When a free pair of neutral argon and bismuth atoms (lowest state found, referenced to the free atoms) is calculated with scalar-relativistic ωB97M-V (remark: not checked against measurements), the interaction energy (0.3 Å apart) is 8654.3 eV, the interaction energy (0.35 Å apart) is 5849.1 eV, the interaction energy (0.4 Å apart) is 4064.6 eV, the interaction energy (0.45 Å apart) is 2896.9 eV, the interaction energy (0.5 Å apart) is 2123.7 eV and the interaction energy (0.6 Å apart) is 1221.7 eV.
We ran scalar-relativistic r2SCAN on a free pair of neutral boron and iron atoms (lowest state found, referenced to the free atoms) (remark: not checked against measurements) and found that its interaction energy (0.35 Å apart) is 756.8 eV, its interaction energy (0.4 Å apart) is 539.6 eV, its interaction energy (0.45 Å apart) is 395.1 eV, its interaction energy (0.5 Å apart) is 292.0 eV, its interaction energy (0.6 Å apart) is 158.7 eV and its interaction energy (0.7 Å apart) is 86.51 eV.
When a free pair of neutral argon and ruthenium atoms (lowest state found, referenced to the free atoms) is calculated with scalar-relativistic ωB97M-V (remark: not checked against measurements), the interaction energy (3.25 Å apart) is 0.018 eV.
When a free pair of neutral carbon and fluorine atoms (lowest state found, referenced to the free atoms) is calculated with scalar-relativistic CCSD(T) (remark: not checked against measurements), the interaction energy (0.25 Å apart) is 840.2 eV, the interaction energy (0.3 Å apart) is 584.2 eV, the interaction energy (0.35 Å apart) is 421.9 eV, the interaction energy (0.4 Å apart) is 302.2 eV, the interaction energy (0.45 Å apart) is 214.6 eV and the interaction energy (0.5 Å apart) is 151.2 eV.
When a free pair of neutral sodium and gallium atoms (lowest state found, referenced to the free atoms) is calculated with scalar-relativistic MP2 (remark: not checked against measurements), the interaction energy (0.15 Å apart) is 11355.8 eV, the interaction energy (0.2 Å apart) is 6528.8 eV, the interaction energy (0.25 Å apart) is 4173.5 eV, the interaction energy (0.3 Å apart) is 2735.0 eV, the interaction energy (0.35 Å apart) is 1849.1 eV and the interaction energy (0.4 Å apart) is 1291.6 eV.
We ran scalar-relativistic r2SCAN on a free pair of neutral chromium and tin atoms (lowest state found, referenced to the free atoms) (remark: not checked against measurements) and found that its interaction energy (1.3 Å apart) is 46.47 eV, its interaction energy (1.4 Å apart) is 30.19 eV, its interaction energy (1.5 Å apart) is 19.41 eV, its interaction energy (1.6 Å apart) is 12.32 eV, its interaction energy (1.8 Å apart) is 4.498 eV and its interaction energy (2 Å apart) is 1.042 eV.
We ran scalar-relativistic r2SCAN on a free pair of neutral gallium and zirconium atoms (lowest state found, referenced to the free atoms) (remark: not checked against measurements; r2SCAN's free Zr atom has a configuration that isn't the lowest in CCSD(T)) and found that its interaction energy (1.6 Å apart) is 10.85 eV, its interaction energy (1.8 Å apart) is 3.959 eV, its interaction energy (2 Å apart) is 0.777 eV, its interaction energy (2.2 Å apart) is -1.092 eV and its interaction energy (2.4 Å apart) is -1.858 eV.
We ran scalar-relativistic PBE0 on an isolated pair of neutral Sc and W atoms (lowest electronic state found, relative to the separate atoms) (remark: not checked against measurements) and found that its interaction energy (0.3 Å apart) is 8775.5 eV, its interaction energy (0.35 Å apart) is 5854.8 eV, its interaction energy (0.4 Å apart) is 4007.6 eV, its interaction energy (0.45 Å apart) is 2798.6 eV, its interaction energy (0.5 Å apart) is 2004.0 eV and its interaction energy (0.6 Å apart) is 1098.5 eV.
We ran scalar-relativistic MP2 on an isolated pair of neutral Ne and Ir atoms (lowest electronic state found, relative to the separate atoms) (remark: not checked against measurements) and found that its interaction energy (0.7 Å apart) is 352.6 eV and its interaction energy (0.8 Å apart) is 213.0 eV.
When an isolated pair of neutral O and Ne atoms (lowest electronic state found, relative to the separate atoms) is calculated with scalar-relativistic ωB97M-V (remark: not checked against measurements), the interaction energy (0.07 Å apart) is 10410.6 eV, the interaction energy (0.1 Å apart) is 6188.1 eV, the interaction energy (0.125 Å apart) is 4337.1 eV, the interaction energy (0.15 Å apart) is 3188.5 eV, the interaction energy (0.2 Å apart) is 1920.9 eV and the interaction energy (0.25 Å apart) is 1262.7 eV.
When an isolated pair of neutral Se and Kr atoms (lowest electronic state found, relative to the separate atoms) is calculated with scalar-relativistic r2SCAN (remark: not checked against measurements), the interaction energy (0.7 Å apart) is 617.4 eV, the interaction energy (0.8 Å apart) is 371.6 eV, the interaction energy (0.9 Å apart) is 237.4 eV, the interaction energy (1 Å apart) is 157.1 eV, the interaction energy (1.1 Å apart) is 105.5 eV and the interaction energy (1.2 Å apart) is 70.90 eV.
When a free pair of neutral nitrogen and hafnium atoms (lowest state found, referenced to the free atoms) is calculated with scalar-relativistic r2SCAN (remark: not checked against measurements), the interaction energy (0.5 Å apart) is 750.4 eV, the interaction energy (0.6 Å apart) is 413.0 eV and the interaction energy (0.7 Å apart) is 231.6 eV.
We ran scalar-relativistic LDA on a free pair of neutral yttrium and niobium atoms (lowest state found, referenced to the free atoms) (remark: not checked against measurements) and found that its interaction energy (1.4 Å apart) is 28.23 eV, its interaction energy (1.5 Å apart) is 15.83 eV, its interaction energy (1.6 Å apart) is 7.846 eV, its interaction energy (1.8 Å apart) is -0.160 eV, its interaction energy (2 Å apart) is -2.691 eV and its interaction energy (2.2 Å apart) is -3.445 eV.
We ran scalar-relativistic PBE0 on a free pair of neutral fluorine and hafnium atoms (lowest state found, referenced to the free atoms) (remark: not checked against measurements) and found that its interaction energy (0.5 Å apart) is 939.2 eV, its interaction energy (0.6 Å apart) is 509.9 eV and its interaction energy (0.7 Å apart) is 282.4 eV.
When a free pair of neutral iron and iridium atoms (lowest state found, referenced to the free atoms) is calculated with scalar-relativistic PBE0 (remark: not checked against measurements), the interaction energy (0.7 Å apart) is 718.4 eV, the interaction energy (0.8 Å apart) is 402.6 eV and the interaction energy (0.9 Å apart) is 233.1 eV.
When a free pair of neutral lithium and lutetium atoms (lowest state found, referenced to the free atoms) is calculated with scalar-relativistic CCSD(T) (remark: not checked against measurements), the interaction energy (0.125 Å apart) is 9024.7 eV, the interaction energy (0.15 Å apart) is 6459.8 eV, the interaction energy (0.2 Å apart) is 3580.2 eV, the interaction energy (0.25 Å apart) is 2159.5 eV, the interaction energy (0.3 Å apart) is 1398.8 eV and the interaction energy (0.35 Å apart) is 952.7 eV.
We ran scalar-relativistic CCSD(T) on a free pair of neutral magnesium and arsenic atoms (lowest state found, referenced to the free atoms) (remark: not checked against measurements) and found that its interaction energy (0.25 Å apart) is 4784.6 eV, its interaction energy (0.3 Å apart) is 3133.5 eV, its interaction energy (0.35 Å apart) is 2123.9 eV, its interaction energy (0.4 Å apart) is 1485.7 eV, its interaction energy (0.45 Å apart) is 1073.6 eV and its interaction energy (0.5 Å apart) is 800.2 eV.
When a free pair of neutral niobium and technetium atoms (lowest state found, referenced to the free atoms) is calculated with scalar-relativistic ωB97M-V (remark: not checked against measurements), the interaction energy (1.3 Å apart) is 31.91 eV, the interaction energy (1.4 Å apart) is 15.74 eV, the interaction energy (1.5 Å apart) is 6.133 eV, the interaction energy (1.6 Å apart) is 0.703 eV, the interaction energy (1.8 Å apart) is -3.308 eV and the interaction energy (2 Å apart) is -3.672 eV.
We ran scalar-relativistic LDA on a free pair of neutral chlorine and krypton atoms (lowest state found, referenced to the free atoms) (remark: not checked against measurements) and found that its interaction energy (1.8 Å apart) is 5.147 eV, its interaction energy (2 Å apart) is 1.998 eV, its interaction energy (2.2 Å apart) is 0.508 eV, its interaction energy (2.4 Å apart) is -0.122 eV, its interaction energy (2.6 Å apart) is -0.330 eV and its interaction energy (2.8 Å apart) is -0.348 eV.
When an isolated pair of neutral Ar and V atoms (lowest electronic state found, relative to the separate atoms) is calculated with scalar-relativistic Hartree-Fock (remark: not checked against measurements), the interaction energy (1.8 Å apart) is 5.291 eV, the interaction energy (2 Å apart) is 2.723 eV, the interaction energy (2.2 Å apart) is 1.542 eV, the interaction energy (2.4 Å apart) is 1.014 eV, the interaction energy (2.6 Å apart) is 0.734 eV and the interaction energy (2.8 Å apart) is 0.533 eV.
When a free pair of neutral magnesium and tellurium atoms (lowest state found, referenced to the free atoms) is calculated with scalar-relativistic CCSD(T) (remark: not checked against measurements), the interaction energy (0.6 Å apart) is 700.0 eV, the interaction energy (0.7 Å apart) is 436.3 eV, the interaction energy (0.8 Å apart) is 270.4 eV, the interaction energy (0.9 Å apart) is 167.5 eV, the interaction energy (1 Å apart) is 106.2 eV and the interaction energy (1.1 Å apart) is 69.38 eV.
When a free pair of neutral tellurium and lanthanum atoms (lowest state found, referenced to the free atoms) is calculated with scalar-relativistic r2SCAN (remark: not checked against measurements; r2SCAN's free La atom has a configuration that isn't the lowest in CCSD(T)), the interaction energy (2 Å apart) is 5.027 eV, the interaction energy (2.2 Å apart) is -0.678 eV and the interaction energy (2.4 Å apart) is -3.331 eV.
We ran scalar-relativistic ωB97M-V on a free pair of neutral phosphorus and palladium atoms (lowest state found, referenced to the free atoms) (remark: not checked against measurements) and found that its interaction energy (2 Å apart) is -1.726 eV.
When a free pair of neutral sulfur and bromine atoms (lowest state found, referenced to the free atoms) is calculated with scalar-relativistic CCSD(T) (remark: not checked against measurements), the interaction energy (0.4 Å apart) is 2049.7 eV, the interaction energy (0.45 Å apart) is 1519.8 eV, the interaction energy (0.5 Å apart) is 1128.2 eV, the interaction energy (0.6 Å apart) is 625.4 eV, the interaction energy (0.7 Å apart) is 374.4 eV and the interaction energy (0.8 Å apart) is 240.4 eV.